Cu(111) with adsorbed CF4
functional: detailed balance with unit sticking on rev-vdW-DF2
remark: this method missed its lab check on binding energies
log₁₀ of the desorption rate coefficient in s⁻¹ at 200 °C: 13.6
log₁₀ of the desorption rate coefficient in s⁻¹ at 300 °C: 13.7
log₁₀ of the desorption rate coefficient in s⁻¹ at 400 °C: 13.7

F* on Ru(0001) with 9.8 pre-adsorbed O* per nm², cell cross-section 1.02 nm^2
functional: rev-vdW-DF2
remark: this method missed its lab check on clean surfaces
adsorption energy (negative values indicate binding): -3.94 eV
change in adsorbate binding energy from the clean surface (positive = weakened, negative = strengthened): 0.34 eV

8-formula-unit perovskite SrTiO3 cell containing 2 Y in place of Ti and 1 vacant O site, relaxed to zero stress, lowest-energy configuration sampled, SG P1
functional: r²SCAN+rVV10
remark: not checked against measurements
largest O displacement magnitude u_max from ideal positions: 0.74 Å

hydroxylated (001)-oriented monoclinic HfO2 with 7.6 bridging OH nm⁻², plus 7.6 adsorbed HCl nm⁻², 1.05 nm^2 surface supercell
functional: HSE06//r²SCAN+rVV10
energy of the highest occupied electronic state in the slab's upper half, with the vacuum level at zero: -8.63 eV
LUMO level of the upper half of the slab relative to vacuum: -3.29 eV